formula & space group & functional & result \\
\hline
Lu2GeO5 & Pnma, orthorhombic & r2SCAN & number of 5d electrons per lutetium atom in filled states 1.1; occupied Lu 5d band center relative to the valence band maximum -2.76 eV; number of 4f electrons per lutetium atom in filled states 14; occupied Lu 4f band center relative to the valence band maximum -1.76 eV; number of 4s electrons per germanium atom in filled states 0.6; occupied Ge 4s band center relative to the valence band maximum -7.28 eV \\
Rh6ZnGa5 & Cmmm & r2SCAN & number of 4p electrons per gallium atom in filled states 2.1; gallium 4p band centre (filled states only, Fermi level at zero) -4.76 eV \\